{"formula": "amorphous phase of InGaZnO4 (270 K/ps quench)", "case": "Zn atom (neighbours O at 1.91, 1.96, 1.99 and 2.03 Å; nearest metal Zn at 3.05 Å), defect-free, melt-quenched sample 6", "xc": "LAK ΔSCF on r²SCAN geometries", "remark": "not checked against measurements; a learned potential made the glass", "ΔBE(Zn 2p) relative to the Zn mean in the defect-free film [eV]": -0.54}